DFT results

* diffusion of the pair of substitutional W and a vacancy on Al sites along the Σ5 (310)[001] symmetric tilt grain boundary in CsCl-type IrAl: r²SCAN (remark: not checked against measurements; not relaxed in its magnetic state) point-defect segregation energy from bulk IrAl (negative if exothermic) -1.50 eV